{"compound": "tetragonal ordered AgIn0.5Al0.5Te2", "space_group": "I-4", "system": "temperature: 600, bands: hse06, carriers: holes, doping: 19", "method": "perturbation theory (r2SCAN)", "clamped-ion permittivity ε∞ used for AMSET transport calculations": 8.5}